- ZnO(11-20) capped with amorphous Al2O3, model's 26 Al atoms bonded to four O in the amorphous Al2O3 in a stack: PBEsol on HSE06 geometries (remark: atoms' shifts narrowly missed their lab check; one small model of the interface; the frozen core made Al's shifts 12% off in test molecules) mean initial-state Al 2p core-level shift (CLS), referenced to the average BE inside the a-Al2O3 -0.02 eV, initial-state Al 2p XPS shift (minimum, referenced to the average peak position inside the amorphous Al2O3 film) -0.85 eV, maximum initial-state Al 2p binding energy minus the corresponding average inside the amorphous Al2O3 0.60 eV